Calculated properties

formula; case; method; elastic strain energy [meV atom⁻¹]; tension-positive uniaxial stress [GPa]
8H-zinc sulfide; +1.5% uniaxial strain along [0001]; DFT-LDA; 1.611; 1.844